BaYCu2Ge2 in P-3m1 was studied in MS2 (remark: doubtful: it includes the strain energy of another functional's geometry), where its formation energy equals -0.57 eV/atom.

Within RPA@PBEsol, CoNiCd2 in P4/mmm (remark: doubtful: it includes the strain energy of another functional's geometry) is found to have a formation energy of 0.19 eV/atom.

SrPbCu2P2 in P-3m1 was studied in DFT (r2SCAN), where its formation energy equals -0.51 eV/atom.

Within DFT (PBEsol), stannite ZnCu2SiS4 is found to have a formation energy of -0.60 eV/atom.

Within PET-OMat-S (machine-learned potential), ZrHfAl4N4 in P2/m (remark: doubtful: it includes the strain energy of another functional's geometry) is found to have a formation energy of -1.01 eV/atom.

Within BLYP, Sc2Ca2O5 in P4/mmm is found to have a formation energy of -3.29 eV/atom.

SnNbTi2 in P4/mmm was studied in optB88-vdW (remark: doubtful: it includes the strain energy of another functional's geometry), where its formation energy equals -0.25 eV/atom.

As measured, Nb2C (phase not stated) has a formation enthalpy of -185.8 kJ/mol, or -0.6419 eV/atom (298 K). beta-Nb2C was studied in SOGGA11, where its formation energy equals -0.72 eV/atom.

IrBa in P6_3/mmc was studied in LAK, where its formation energy equals -0.43 eV/atom.

CuCaC2 in Amm2 was studied in DFT (PBEsol), where its formation energy equals 0.06 eV/atom.

Within rev-vdW-DF2, PtAs in P-3m1 (remark: doubtful: it includes the strain energy of another functional's geometry) is found to have a formation energy of -0.28 eV/atom.

Co2CsP2 in I4/mmm was studied in DFT (LDA) (remark: doubtful: it includes the strain energy of another functional's geometry), where its formation energy equals -0.71 eV/atom.

Mg4BaGe2Si in P4/mmm was studied in SCAN+rVV10, where its formation energy equals -0.42 eV/atom.

InCuPt2 in Cmmm was studied in optB86b-vdW, where its formation energy equals -0.29 eV/atom.

Within r2SCAN+rVV10, LaMnNbO6 in P312 is found to have a formation energy of -2.98 eV/atom.

Within AM05, Sn3Se4 in C2/m (remark: doubtful: it includes the strain energy of another functional's geometry) is found to have a formation energy of -0.40 eV/atom.

In experiments on GeSe (Pnma), the formation enthalpy is -50.3 kJ/mol (298.15 K). Within rVV10, GeSe in I4/m is found to have a formation energy of -0.15 eV/atom.

Within hybrid DFT (HSE06), SrCa3Pb2Sn2O12 in P1 is found to have a formation energy of -2.00 eV/atom.

half-Heusler BiRhZr was studied in PBEsol+SOC, where its formation energy equals -0.69 eV/atom.

Within DFT (r2SCAN), BaSrCu2Cr2As4 in C222 is found to have a formation energy of -0.70 eV/atom.

Within optB88-vdW, HfNb2Ru3 in P4/mmm (remark: doubtful: it includes the strain energy of another functional's geometry) is found to have a formation energy of -0.36 eV/atom.

CuLa2CaBa in P4/mmm was studied in mBEEF, where its formation energy equals 0.06 eV/atom.

ordered Ta1.5Nb0.5Ni in Fmm2 was studied in DFT (LDA), where its formation energy equals -0.22 eV/atom.

Within rev-vdW-DF2, NbRuAl2 in P4/mmm is found to have a formation energy of -0.46 eV/atom.